Task: estimate the r2SCAN with HSE06 band edges result for interstitial Co (Co(i)) in cubic scandium sesquioxide (remark: a lower state may be missing; less sure for a partly filled d or f shell; the host's gap may be too narrow).
Answer: transition level ε(3+/2+) measured from the VBM 1.55 eV, transition level ε(3+/2+) measured down from the CBM 4.14 eV, transition level ε(2+/+) measured from the VBM 2.38 eV, transition level ε(2+/+) measured down from the CBM 3.31 eV, transition level ε(+/−) measured from the VBM 4.87 eV and transition level ε(+/−) measured down from the CBM 0.83 eV

Q: What does r²SCAN give for a Ga atom (bonded to 5 O; to 4 O without the defect; 3.31 Å from the defect) at an O vacancy (charge +2; the missing O was bonded to 2 In and 2 Zn; nearest metals Zn at 2.2 Å, In at 2.2 Å, Zn at 2.6 Å, In at 2.6 Å and Ga at 3.3 Å) in a-In–Ga–Zn–O with cation ratio In:Ga:Zn = 5:1:6 (remark: such values missed their lab check; a learned potential made the glass)?
A: The quadrupole interaction constant C_Q of the ⁷¹Ga nucleus is -12.9 MHz and the EFG asymmetry parameter η is 0.13.

Q: What does CCSD(T)//ωB97X-D3(BJ) give for gaseous CoH(chd) (name: (1,3-cyclohexadiene)hydridocobalt) (remark: not checked against measurements; spin-contaminated)?
A: The vertical ionization potential is 7.57 eV, the adiabatic ionization energy (rearranged cation) is 6.75 eV and the vertical electron affinity (VEA) is 0.44 eV.

Task: estimate the r²SCAN result for an additional Br atom in a-W2N (in one cell, at the highest saddle of the easiest endless path, with nearby atoms W 2.37, W 2.38, W 2.43, N 2.46, N 2.50, W 2.92, W 3.00 Å away) (remark: a learned potential made the glass).
Answer: net Bader charge of the bromine atom -0.52 e, approximate partial molar volume of bromine (per atom) 24.0 Å³ and Δr_max over all host atoms (found for W) 1.20 Å

Task: estimate the RPBE//r2SCAN+rVV10 result for the reaction CH3* → CH2* + H* (decomposition of an adsorbed fragment; the group's H moves to a surface Ge atom that is three or more bonds from its site) at the two atoms of one dimer (Ge-CH3 and Ge-H) on otherwise clean Ge(001)-2×1 (2.56 nm² cell) (remark: not checked against measurements; other bonds change too).
Answer: energy of reaction 1.12 eV

Q: What does r2SCAN molecular dynamics give for the recoil ejection of Ge from the surface of fluorinated rutile GeO2(110), with 5.6 terminal F and 5.6 bridging F per nm² (kick along the outward normal to the Ge atom, which has 4 Ge-O and 2 Ge-F bonds to the surface and lies 1.96 Å below the highest atom, 1.07 nm² cell at 0 K, one trajectory after a recoil of 17.16 eV, the departing fragment being the kicked atoms with any ligands that hung on them, less any that have broken away)?
A: The normal kinetic energy of the departing fragment at 8.17 fs is 13.98 eV, the normal kinetic energy of the departing fragment at 18.05 fs is 8.22 eV, the normal kinetic energy of the departing fragment at 30.18 fs is 5.53 eV, the normal kinetic energy of the departing fragment at 42.24 fs is 4.56 eV, the normal kinetic energy of the departing fragment at 58.76 fs is 3.41 eV and the normal kinetic energy of the departing fragment at 76.75 fs is 2.73 eV.

Task: estimate the r2SCAN on r2SCAN+rVV10 geometries result for a surface Hf atom (bonded to 7 O; 2.0 Å below the adsorbate-free surface's top heavy atom) beside intact adsorbed Hf(NEtMe)4 on hydroxylated monoclinic HfO2(-111), with 2.3 terminal OH, 2.3 bridging OH and 2.3 H2O per nm² (coverage 0.76 per nm²) (remark: at best metastable, as a reacted form is lower; a bond of the surface opens).
Answer: atoms-in-molecules (AIM) charge on Hf in the ground state 2.67 e and atoms-in-molecules (AIM) charge on Hf with the core vacancy present and its charge counted 2.82 e

Task: estimate the RPBE on r2SCAN geometries result for Al-site La (La(Al)) in cubic gold dialuminide (AuAl2) (space group Fm-3m) (remark: not checked against measurements).
Answer: solution energy of La relative to bulk La and bulk Al 1.58 eV

Task: estimate the GGA-PBEsol result for the band of the bend of SiH bonded to three Si (the higher in wavenumber of 2 such; one mode per cell) at the reacting site after the step Si2H6(g) → SiH3* + SiH3* (at two bonded surface atoms (bare Si and bare Ge)) on otherwise H-covered Si(110) (1.3 nm² cell) (remark: not checked against measurements; the product may have lower forms; rough, from few k-points).
Answer: in-plane IR intensity per cell (x + y) 280 km/mol

Task: estimate the LAK on r2SCAN geometries result for a Ga atom (neighbours O at 1.82, 1.83, 1.84 and 1.93 Å; nearest metal Ga at 3.05 Å; 2.35 Å from the defect) at an O vacancy (charge +2; the missing O was bonded to 2 Ga and 1 Zn; nearest metals Ga at 1.6 Å, Ga at 2.4 Å, Zn at 2.8 Å, Ga at 3.4 Å and Ga at 3.6 Å) in amorphous Ga-Zn oxide (Ga:Zn = 5:1) (remark: such values missed their lab check; a learned potential made the glass).
Answer: quadrupole interaction constant C_Q of the ⁷¹Ga nucleus 22.7 MHz and EFG asymmetry parameter η 0.43

Task: estimate the r2SCAN on HSE06 geometries result for a Ga–Ca defect pair (Ga(Al)–Ca(Al)) in sapphire (aluminum(III) oxide) (charge 0, spin 1/2, about C1 symmetry, nucleus: O with 4 Al at 1.86 to 1.99 Å, 2.56 Å from the atom with the most spin) (remark: in a test radical the isotropic part was over 25% off the all-electron value).
Answer: a_iso(¹⁷O) -7.85 MHz and ¹⁷O anisotropic HFCC A_aniso (A∥ = A_iso + 2A_aniso) -9.10 MHz

Task: estimate the HSE06-D3(BJ)//r2SCAN+rVV10 result for the etch step *In + *AsH2 + HF(g) → *In-F + AsH3(g) (HF turning AsH2 into AsH3; once the site has reacted with 2 HF) on clean (110) facet of InAs (1.57 nm² surface cell) (remark: its k-points omit Γ, so the gap may be too wide).
Answer: calculated band gap of the thin slab before the reaction step, including surface states 2.07 eV, E_HOMO − E_vac of the slab before reaction -5.63 eV, lowest unoccupied level of the slab relative to the vacuum level before reaction -3.56 eV, calculated band gap Eg of the thin slab after reaction (surface states included, any gas-phase product removed) 1.98 eV, highest occupied orbital energy ε_HOMO of the slab relative to E_vac (post-step, any volatile product removed) -5.93 eV and bottom of the slab's unoccupied states relative to vacuum at the end of the step, with any evolved gas removed -3.94 eV

Task: estimate the LDA result for Gd-doped polar orthorhombic Hf0.5Zr0.5O2 (Pca2₁) with Gd on 12.5% of cation sites and charge-compensating vacancies on 3.12% of O sites (coherent with the (111) plane of the polar phase at 0% biaxial strain, in its own most stable orientation, one SQS supercell (Hf14Zr14Gd4O62)) (remark: not checked against measurements).
Answer: shortest pseudocubic lattice parameter 5.050 Å, intermediate edge length of the pseudocubic cell 5.096 Å and largest pseudocubic lattice parameter 5.201 Å

Task: estimate the r2SCAN+rVV10//rev-vdW-DF2 result for the conversion of adsorbed NH3 and adsorbed oxygen into adsorbed NH2 and adsorbed OH on Pt(111) (remark: not checked against measurements).
Answer: ΔE_rxn (species adsorbed separately) 0.59 eV

Q: What does DLPNO-CCSD(T)/CBS//B3LYP-D4 plus ωB97M-V/SMD solvation with no outer waters and a literature proton hydration energy give for the reduction half-reaction [PtCl2(OH)2(H2O)2] + 2 e⁻ ⇌ [PtCl2(OH)2]²⁻ + 2 H2O in aqueous solution (remark: the same calculation in ωB97M-V/SMD missed its lab check; the method's mean absolute error on like measurements is 0.29 V)?
A: The standard reduction potential E° versus the standard hydrogen electrode is 0.69 V.

Q: What does r²SCAN give for a Ga atom (bonded to 4 O; 3.03 Å from the defect) at an O vacancy holding two H (charge 0; as two H on metals; the missing O was bonded to 4 In; nearest metals In at 2.1 Å, In at 2.2 Å, In at 2.5 Å, In at 2.5 Å and Ga at 3.6 Å) in a-In–Ga–Zn–O with cation ratio In:Ga:Zn = 3:1:2 (remark: not checked against measurements; a learned potential made the glass; with the core hole its sign may differ)?
A: The Ga 1s XPS binding energy shift (initial-state approximation) referenced to the mean of all Ga sites in the defect-free film is -0.04 eV and the initial-state contribution to the Ga 1s binding energy shift, referenced to the same atom with no defect present is -0.06 eV.

Task: estimate the ωB97X-D3(BJ) result for the abstraction SiH(CH3)3(g) + F(g) → SiH(CH2)(CH3)2(g) + HF(g).
Answer: reaction entropy ΔSr (298 K, 1 bar) 33.5 J/(mol K) and zero-point vibrational energy contribution to the heat of reaction -11.9 kJ mol⁻¹

Q: What does ωB97M-V//ωB97X-D3(BJ) give for the gas-phase protolysis Rh(EtCp)(chd) + N2H4 → Rh(NH2NH)(chd) + EtCpH (EtCpH: 1-ethylcyclopentadiene, chd: 1,3-cyclohexadiene) (remark: this method missed its lab check on transition metals' reaction enthalpies)?
A: The ΔrH(298 K) is 150.4 kJ mol⁻¹, the reaction free energy ΔG at 100 °C and 1 bar is 140.6 kJ mol⁻¹, the reaction free energy ΔG at 200 °C and 1 bar is 137.7 kJ mol⁻¹, the reaction free energy ΔG at 300 °C and 1 bar is 134.7 kJ mol⁻¹ and the reaction free energy ΔG at 400 °C and 1 bar is 131.6 kJ mol⁻¹.

Q: What does LAK on r2SCAN geometries give for AlN (P63mc) with Te on 2.78% of the N sites (1.3×10²¹ cm⁻³) (periodic array of neutral dopants, at the undoped r2SCAN lattice, site symmetry m, no spin-orbit coupling) (remark: not checked against measurements; one dopant per cell can't show mixed charge states)?
A: The ratio of free-carrier concentration in the host bands to dopant concentration is 0.00.

Task: estimate the r²SCAN result for Cu on Si's site in Si2N2O (space group Cmc21) (net spin 4 μB at charge +1 and 3 μB at charge 0) (remark: one charge would lose its carrier to a band).
Answer: generalized coordinate change ΔQ, charge states +1/0 1.12 amu^½ Å and largest shift in atomic position between the relaxed +1 and 0 charge states 0.10 Å

Q: What does r2SCAN+rVV10//rev-vdW-DF2 give for the reaction SiH3CH3* → CH3* + SiH3* on Co/Si-terminated CoSi(100) precovered with 1.9 (EtCp) per nm² (surface cell area 1.56 nm²) (remark: the same calculation in rev-vdW-DF2 missed its lab check on clean surfaces' barriers; it may split as it lands; the slab's lower magnetic state isn't used)?
A: The forward barrier Ea,fwd, referenced to the adsorbed reactant is 1.00 eV.

Q: What does RPBE//r2SCAN+rVV10 give for the etch step *OH + *OH → *O + H2O(g) (H2O forming from OH and a neighbouring OH; once the site has reacted with 2 HF) on bare RuO2(110) (1.18 nm² cell) (remark: not checked against measurements; its electronic state is in doubt; other bonds change too; r2SCAN+rVV10's magnetism here may be an artefact; the initial surface may have a lower form)?
A: The reverse reaction barrier with the products still adsorbed is 1.13 eV.

Task: estimate the r2SCAN ΔSCF on HSE06 geometries result for an O atom (bonded to 1 Al at 1.90 Å and 2 Ge at 1.90 to 1.91 Å; 4.2 Å from the defect's centre; 0.6 Å into the amorphous Al2O3 from the interface) at a Ge dangling bond (backed by three Ge) with N in place of the Ge (charge 0; 1.2 Å into the Ge from the interface) in a stack of Al2O3 on Ge(001) (remark: atoms' shifts narrowly missed their lab check; one small model of the interface).
Answer: O 1s XPS peak shift toward higher binding energy from the average position inside the amorphous Al2O3 before the defect is introduced 0.54 eV

Q: What does B3LYP-D4/C-PCM give for the transition state in the aqueous cleavage of the Sn-O bond of SnF3-OSi(OH)3 (a cluster model of a silicate of Sn) by OH⁻ (3 further explicit waters, etchant at 1 mol/L, hydrolysis; at this point: Sn-O breaks)?
A: The length of the Sn–O bond to the leaving group is 3.465 Å and the magnitude of the imaginary wavenumber is 52 cm-1.

Task: estimate the r²SCAN result for an O atom (bonded to 1 Ga and 2 Zn; 2.92 Å from the defect) at interstitial H (charge +1; as a hydroxyl; nearest metals Zn at 2.4 Å, Zn at 2.5 Å, Zn at 2.5 Å, Ga at 3.0 Å and Zn at 3.0 Å) in amorphous Ga-Zn-O with Ga:Zn = 1:1 (remark: not checked against measurements; a learned potential made the glass; without the cell's charged background, about 0.2 eV higher per unit of positive charge; with the core hole its sign may differ).
Answer: O 1s XPS binding energy shift (initial-state approximation) referenced to the mean of all O sites in the defect-free film -0.87 eV and initial-state contribution to the O 1s binding energy shift, referenced to the same atom with no defect present 0.08 eV

Q: What does r2SCAN+rVV10 give for strontium- and zirconium-codoped wurtzite GaN, with 12.5% and 12.5% of cation sites occupied, respectively (0 GPa, one Ga36Sr6Zr6N48 quasirandom supercell, spatially uniform +P to −P switching through P6_3/mmc) (remark: not checked against measurements)?
A: The polarization switching barrier is 326.1 meV per formula unit, the ΔE(reversed − initial), same dopant site occupancy is -5.3 meV per formula unit and the Psp (half the switching charge along c) is 117.9 μC/cm2.

Q: What does LAK with a full core hole on r2SCAN geometries give for an O atom (neighbours Ga at 1.92 Å (which has 6 O), In at 2.03 Å (4 O), In at 2.20 Å (6 O); 3.03 Å from the defect) at an O vacancy (charge 0; the missing O was bonded to 1 In and 2 Ga; nearest metals In at 1.3 Å, Ga at 1.6 Å, In at 3.5 Å, Ga at 3.5 Å and Ga at 3.5 Å) in amorphous In-Ga oxide (In:Ga = 1:1) (1 eV broadening, energy scale calibrated to ZnO's measured peak) (remark: such values missed their lab check; a learned potential made the glass; includes a lasting rearrangement of the glass)?
A: The rising-edge energy at 0.25 Mb in the O K-edge absorption spectrum is 530.31 eV, the O K-edge XAS centroid (528–548 eV) is 538.38 eV, the photon energy of the 1st of 3 absorption maxima at the oxygen K edge is 530.9 eV, the photon energy of O K-edge absorption peak 2 of 3 is 534.0 eV and the O K-edge absorption peak energy (3rd of 3 peaks) is 540.7 eV.

Q: What does RPBE//rev-vdW-DF2 give for SiH4 adsorbed on Si-terminated CoSi2(111) precovered with 2.7 Me-amd per nm² (1.49 nm² cell, Me-amd: N,N'-dimethylacetamidinate) (remark: the same calculation in rev-vdW-DF2 missed its lab check on clean surfaces; the layer rearranges into a lower form than its reference; the layer has a lower arrangement that the search missed)?
A: The adsorption energy, with more negative values meaning stronger binding is 0.34 eV.

Q: What does HSE give for Mg-site Au (Au(Mg)) in normal spinel magnesium aluminium oxide (remark: spin-orbit coupling matters here, and is left out; less sure for a partly filled d or f shell; the host's gap may be too narrow)?
A: The transition level ε(2+/+) measured from the VBM is 1.05 eV, the transition level ε(2+/+) measured down from the CBM is 6.13 eV, the transition level ε(+/0) measured from the VBM is 1.78 eV, the transition level ε(+/0) measured down from the CBM is 5.40 eV, the transition level ε(0/−) measured from the VBM is 3.23 eV and the transition level ε(0/−) measured down from the CBM is 3.95 eV.

Task: estimate the r2SCAN+rVV10 result for initially bare Co(0001), after adsorbing 19.0 Cl per nm² (0.63 nm² cell) (remark: a lower structure may exist; a rebuilt layer, which a real surface needn't reach; from a provisional projection).
Answer: ⟨ICOHP⟩ of intact Co–Co back bonds, before modification, surface Co sites taking up 2 added Cl -1.25 eV and back-bond strength as mean ICOHP after modification, intact Co–Co bonds of surface Co bonded to 2 added Cl -1.15 eV

Q: What does r²SCAN give for an In atom (bonded to 6 O; 3.81 Å from the defect) at an O vacancy (charge +2; the missing O was bonded to 2 In and 1 Zn; nearest metals Zn at 1.9 Å, In at 2.2 Å, In at 2.3 Å, In at 3.2 Å and In at 3.5 Å) in a-In–Ga–Zn–O with cation ratio In:Ga:Zn = 10:1:1 (remark: such values missed their lab check, which had only other elements; a learned potential made the glass)?
A: The quadrupole coupling constant C_Q of ¹¹⁵In is 200 MHz and the EFG asymmetry parameter η is 0.39.

Q: What does r²SCAN give for O-vacancy defect in an a-In-Ga-O film composition of In:Ga = 1:2 (atomic) (site average) (remark: a learned potential made the glass; not checked against measurements; the RPA puts such levels lower in energy; some of its traps are shallow in r2SCAN, and may ionise in a larger cell)?
A: The transition level ε(2+/0) measured down from the CBM is -0.23 eV and the (+2/0) charge transition level below the conduction band minimum, after any downhill hop in each charge state is -0.36 eV.